DFT results

r²SCAN+rVV10 predicts that monoclinic KNdGeS4 (space group P21, No. 4) (at 300 K) has a phonon frequency below which 50% of the heat is carried of 32 cm-1 and a phonon frequency below which 90% of the heat is carried of 122 cm-1.